{"compound": "rutile tungsten dioxide", "space_group": "P42/mnm, #136", "method": "DFT (LDA)", "remark": "without LO-TO splitting", "top zone-centre optical mode [1/cm]": 772}